Simulation summary

## CoNiPd2(11-20) surface in R3m, no. 160, d_slab = 4.0 Å
r2SCAN results
surface energy: 1.9 J/m^2

## Cl2Cs2F4Pt(100) surface in I4/mmm, no. 139, d_slab = 13.9 Å
PBEsol results
CBM depth below vacuum: 4.7 eV

## NiAgCu4Al2 in R3m, neutral Al-on-Ag antisite, 32-atom cell
r2SCAN results
density of electronic states g(E) within roughly 0.4 eV on either side of the Fermi level: 0.299 states/eV per atom

## Mg2Pd8Pt3(010) surface in P-1, no. 2, d_slab = 17.7 Å
PBEsol results
work function φ: 4.5 eV